Computed values

1. the reaction cyclo[CCCCHCH(O)CH]* + O* → cyclo[CCCCCH(O)CH]* + OH* on Mo(110): r²SCAN+rVV10//rev-vdW-DF2 (remark: the same calculation in rev-vdW-DF2 missed its lab check) transition-state energy relative to the separately adsorbed reactants 1.76 eV
2. the reaction CH2CC(O)CHCCC* + O* → CHCC(O)CHCCC* + OH* on Ir(211): RPBE//rev-vdW-DF2 (remark: a much lower path may exist) transition-state energy relative to the separately adsorbed reactants 2.70 eV